Formula  Symmetry  Theory  Enthalpy of formation [eV per atom]
Ba<sub>2</sub>BiNbO<sub>6</sub>  No. 148  r2SCAN+rVV10  -2.76